We ran PBEsol on HfIr2Sc2 in P-3m1 (remark: without LO-TO splitting) and found that its ω_max(Γ) is 258 cm^-1.